Simulation summary

| crystal | symmetry | case | theory | remark | calculated Eg^dir [eV] | expt. |
|---|---|---|---|---|---|---|
| HgZn₃S₄ | P3m1 | (0001)-plane biaxial strain: -2% | GW (G0W0 from r2SCAN) | - | 1.839 | - |
| beta-acetonitrile (C2H3N) | Cmc21 | +3% uniaxial strain along [010] | M06 | - | 9.194 | - |
| rock-salt TlCl | Fm-3m | - | GW (G0W0 from r2SCAN) | - | 3.738 | TlCl (Pm-3m): smallest direct gap = 3.42 eV |
| Ag₂BiAsSe₄ | Imma | - | HSE | doubtful | 1.326 | - |